Formula & Symmetry & Case & Theory & Remark & Fermi contact term of the ¹¹⁹Sn hyperfine interaction [MHz] & Anisotropic ¹¹⁹Sn hyperfine coupling constant b (A∥ = a + 2b) [MHz] \\
\hline
monoclinic HfO2 & P21/c & In on Hf's site next to Sn on Hf's site, charge 0, spin 1/2, about C1 symmetry, nucleus: Sn with 7 O at 2.03 to 2.44 Å, part of the defect, 5.22 Å from the atom with the most spin & hybrid DFT (HSE06) & a lower, rearranged state exists; the isotropic part lacks core polarization & 2.55 & -0.18 \\
rutile stannic oxide & - & Zn_Sn–Sb_Sn center, charge +1, spin 1, about C1 symmetry, nucleus: Sn with 6 O at 2.00 to 2.16 Å, 2.16 Å from the atom with the most spin, mean of 2 alike & DD-PBE0 on HSE06 geometries & the isotropic part lacks core polarization & 66.4 & 3.12 \\
α-quartz SiO2 & P3221 & Hf on Si's site next to Sn on Si's site, charge -1, spin 1/2, about C1 symmetry, nucleus: Sn with 4 O at 1.99 to 2.06 Å, part of the defect and with the most spin & r2SCAN on HSE06 geometries & a lower, rearranged state exists; the isotropic part lacks core polarization & -15009 & -216 \\